Calculated properties

Q: What does MACE-MPA-0 (machine-learned potential) give for NaPdGa₆ intermetallic in P4/mmm, tetragonal (remark: without LO-TO splitting)?
A: The highest optical phonon frequency at Γ is 208 cm⁻¹.

Task: estimate the PBEsol result for the lithium tantalum niobium oxide Li₂TaNbO₆ in R3, rhombohedral.
Answer: length of lattice vector a 5.127 Å, c-axis length 13.77 Å, mass per unit volume 6.097 g/cm3, average nearest-neighbor distance ⟨dNN⟩ 1.925 Å, shortest Li–X distance (X in the first shell) 2.032 Å and distance from lithium to the furthest atom in its first coordination sphere 2.271 Å

Task: estimate the PBE result for the strontium zirconium ruthenium oxide Sr₂ZrRuO₆ in I4/m, tetragonal.
Answer: formation energy per atom -2.55 eV/atom

Task: estimate the rev-vdW-DF2 result for Sn2CuO3 in P4/nmm.
Answer: atomic volume 16.8 Å³ per atom

Task: estimate the PET-OMat-S (machine-learned potential) result for the cobalt nickel silicide Co₃Ni₂Si₁₀ in C2/m, monoclinic.
Answer: GH 53.56 GPa, Hill Young's modulus EH 144.0 GPa, VRH Poisson's ratio 0.345, polycrystalline P-wave velocity 6.768 km/s, transverse elastic wave velocity in the polycrystal 3.295 km/s and elastic-constant Debye temperature TD 469.9 K

Task: estimate the LDA result for Ti₃WIrCu₅ intermetallic in Amm2, orthorhombic (P = 8 GPa).
Answer: D(E) averaged from about 0.2 eV below to about 0.2 eV above EF 0.683 states/eV per atom

Q: What does PBE give for the tantalum niobium carbide TaNbC₂ in P6̄m2, hexagonal (P = 5 GPa)?
A: The volumetric strain is -1.948 %.

Task: estimate the LDA result for α-GeTe ((0001) in-plane biaxial strain of -2.4%).
Answer: energy relative to the unstrained structure 10.40 meV per atom and average in-plane stress (tensile positive) -2.747 GPa

Q: What does CHGNet 0.3.0 (machine-learned potential) give for Pt₂Pd₂GeSi₃ in Pm, monoclinic (uniaxially strained by -3.6% along [100])?
A: The atomic volume is 15.7 Å³ per atom.

Q: What does MACE-MPA-0 (machine-learned potential) give for In₂PSb in R3m, rhombohedral?
A: The bulk modulus B is 48 GPa.

Task: estimate the LDA result for Hf₄S₆TeSe in Pm, monoclinic (remark: doubtful: it includes the strain energy of another functional's geometry).
Answer: formation energy per atom -1.53 eV/atom

Task: estimate the PET-OMAD-S (machine-learned potential) result for the lanthanum titanium silicide LaTiSi₂ in Pmn2₁, orthorhombic ((001) in-plane biaxial strain of +0.5%).
Answer: atomic volume 19.2 Å³ per atom

Task: estimate the LDA result for the magnesium zinc selenide MgZn₅Se₆ in P3m1, trigonal ((101̄0) plane strained biaxially by +1.6%, remaining dimensions unchanged) (remark: doubtful).
Answer: energy relative to the unstrained structure 5.010 meV per atom

Task: estimate the LDA result for the iron hafnium titanium oxide Fe₂HfTiO₆ in R3, rhombohedral (P = 3 GPa).
Answer: calculated smallest direct gap 0.698 eV

Task: estimate the PET-MAD-S 1.6 (machine-learned potential) result for the hafnium zirconium nitride HfZr₃N₄ in P4/mmm, tetragonal.
Answer: atomic volume 12.0 Å³ per atom

Task: estimate the r²SCAN+SOC result for the hafnium titanium carbide Hf₃TiC₄ in P4/mmm, tetragonal.
Answer: D(E) averaged from about 0.2 eV below to about 0.2 eV above EF 0.122 states/eV per atom